Calculated properties

## α-Si3N4 (P31c), -0.8% biaxial strain in the (0001) plane
DFT (PBEsol) results
lowest zone-center optical phonon frequency (negative if imaginary): 189.7 cm^-1
mean high-frequency relative permittivity: 4.319
experiment: unstrained Si3N4 (amorphous): electronic permittivity 4.2